Computed values

a (10-10)-cut slab of B4 (wurtzite, P63mc) GaN with 6 cationic layers and vacuum on both sides (2x1 cell, bare film, In-doped at 1 Ga sites, cell area 33 Å², dopants at the surface cation sites) was studied in one-shot HSE06 on r2SCAN+rVV10 orbitals and geometries (remark: not checked against measurements), where its solution energy (taking up wurtzite InN and giving off wurtzite GaN) equals 0.184 eV per In.
Within LDA on r2SCAN+rVV10 geometries, a free-standing HfO2 slab (parent phase: monoclinic P21/c, orientation: (001), cation layers: 6) (2×1 cell, bare, 2 In and 1 V_O per 53 Å² cell with In substituted for Hf, dopants in the outermost cation layer) (remark: not checked against measurements) is found to have a doping energy per In atom, bixbyite In2O3 source and m-HfO2 sink of -0.117 eV per In and a dopant-induced shift in the vacuum-level step ΔE_vac (dopant side minus far side) of -0.05 eV.